DFT results

When Mo2Pd3Pt4 [C2/m] is calculated with r2SCAN, the maximum ρλ over the transport axes is 22.2 ×10⁻¹⁶ Ω m².
When Sr2Pt2Ge [Fdd2] is calculated with r2SCAN, the maximum ρλ over the transport axes is 81.3 ×10⁻¹⁶ Ω m².
When Y3RuAl3Si2 [P-62m] is calculated with r2SCAN, the maximum ρλ over the transport axes is 47.4 ×10⁻¹⁶ Ω m².
We ran r2SCAN on La5Ga2 [Ibam] and found that its maximum ρλ over the transport axes is 32.8 ×10⁻¹⁶ Ω m².
We ran r2SCAN on Cu3Ag2Ga8 [P2/m] and found that its maximum ρλ over the transport axes is 14.1 ×10⁻¹⁶ Ω m².
We ran r2SCAN on VS [P-6m2] and found that its maximum ρλ over the transport axes is 14.3 ×10⁻¹⁶ Ω m².
We ran r2SCAN on CaLa3Zn4 [P4/mmm] and found that its maximum ρλ over the transport axes is 20.4 ×10⁻¹⁶ Ω m² and its spin polarization of the current is 1 %.
When LiZr3Ir4 [I4/mmm] is calculated with r2SCAN, the maximum ρλ over the transport axes is 26.4 ×10⁻¹⁶ Ω m².
When Sr12P5N2 [C2/m] is calculated with r²SCAN+rVV10, the maximum ρλ over the transport axes is 168 ×10⁻¹⁶ Ω m² and the spin polarization of the current is 7 %.
We ran r2SCAN on Dy2ReC2 [Pnma] and found that its maximum ρλ over the transport axes is 32.7 ×10⁻¹⁶ Ω m².
When BiSn4S7 [Cm] is calculated with r²SCAN+rVV10, the maximum ρλ over the transport axes is 152 ×10⁻¹⁶ Ω m².
We ran r2SCAN on Mg6PtSn2 [Immm] and found that its maximum ρλ over the transport axes is 21.5 ×10⁻¹⁶ Ω m².
When Sr4YMg5 [P4/mmm] is calculated with r2SCAN, the maximum ρλ over the transport axes is 22.2 ×10⁻¹⁶ Ω m² and the spin polarization of the current is -4 %.
We ran r2SCAN on LaMgAg4Al2 [R-3m] and found that its maximum ρλ over the transport axes is 16.7 ×10⁻¹⁶ Ω m².
When Hf2V3W [R-3m] is calculated with r2SCAN, the maximum ρλ over the transport axes is 10.8 ×10⁻¹⁶ Ω m² and the spin polarization of the current is 6 %.
We ran r2SCAN on LaMg2Rh2 [P4/mbm] and found that its maximum ρλ over the transport axes is 25.2 ×10⁻¹⁶ Ω m².
We ran r2SCAN on Sc3GaO [Cmcm] and found that its maximum ρλ over the transport axes is 41.5 ×10⁻¹⁶ Ω m².
We ran r2SCAN on CaRh3 [C2/m] and found that its maximum ρλ over the transport axes is 26.8 ×10⁻¹⁶ Ω m².
We ran r2SCAN on LiSmSn2 [Cmcm] and found that its maximum ρλ over the transport axes is 65.8 ×10⁻¹⁶ Ω m².
When Na2CuSe2 [Cmc21] is calculated with r2SCAN, the maximum ρλ over the transport axes is 82.1 ×10⁻¹⁶ Ω m².
When Y5CuIn4 [P4/mmm] is calculated with r2SCAN, the maximum ρλ over the transport axes is 37.2 ×10⁻¹⁶ Ω m².
When Mo4Co3 [P6/mmm] is calculated with r2SCAN, the maximum ρλ over the transport axes is 12.4 ×10⁻¹⁶ Ω m² and the spin polarization of the current is 4 %.
We ran r²SCAN+U+rVV10 on Mn3SeI7 [P3m1] and found that its maximum ρλ over the transport axes is 65.8 ×10⁻¹⁶ Ω m² and its spin polarization of the current is 100 %.
When Eu3Os2O10 [C2/m] is calculated with r2SCAN, the maximum ρλ over the transport axes is 79.6 ×10⁻¹⁶ Ω m² and the spin polarization of the current is 99 %.
We ran r2SCAN on TaNb2Si2 [P4/mbm] and found that its maximum ρλ over the transport axes is 17.0 ×10⁻¹⁶ Ω m².
When La6SbP2Se3 [C2/m] is calculated with r²SCAN+rVV10, the maximum ρλ over the transport axes is 33.3 ×10⁻¹⁶ Ω m².
We ran r2SCAN on Sc2Pd2Ag [C2/c] and found that its maximum ρλ over the transport axes is 27.4 ×10⁻¹⁶ Ω m².
When LaIr2Ga3 [Cmcm] is calculated with r2SCAN, the maximum ρλ over the transport axes is 20.7 ×10⁻¹⁶ Ω m².
We ran r2SCAN on Mg2Pt5Ge [Pbam] and found that its maximum ρλ over the transport axes is 48.0 ×10⁻¹⁶ Ω m².
We ran r2SCAN on Hf2PtAg3 [P4mm] and found that its maximum ρλ over the transport axes is 67.1 ×10⁻¹⁶ Ω m².
When BaSr8Ca3 [P-31m] is calculated with r2SCAN, the maximum ρλ over the transport axes is 56.0 ×10⁻¹⁶ Ω m² and the spin polarization of the current is 35 %.
We ran r2SCAN on MgAgAu4Al2 [R-3m] and found that its maximum ρλ over the transport axes is 10.7 ×10⁻¹⁶ Ω m².